Calculated properties

Q: What does PET-OMat-S (machine-learned potential) give for VMoC$_2$ [R-3m]?
A: The volume is 9.7 Å³/atom.

Task: estimate the PBEsol result for TaNbCrC$_3$ [Imm2] (same cell size and shape as TaNbWC$_3$).
Answer: density of states within about 0.2 eV of the Fermi level 0.390 states/eV per atom, spin polarisation near the Fermi level 19.55 %, largest spin moment on one atom 2.113 μB, Drude plasma energy (mean over directions) 4.469 eV and resistivity times mean free path, ρλ (mean over directions) 14.43 10⁻¹⁶ Ω m²

Q: What does PBEsol give for HfZrIn$_6$ [I4mm]?
A: The density is 9.209 g/cm³, the mean distance to the nearest neighbour is 3.028 Å, the lattice constant a is 4.282 Å, the lattice constant c is 18.86 Å and the mean distance from the In site to its 12 nearest neighbours is 3.132 Å.

Task: estimate the PET-MAD-S 1.6 (machine-learned potential) result for Hf$_2$Nb$_3$N$_5$ [R-3m].
Answer: volume 11.2 Å³/atom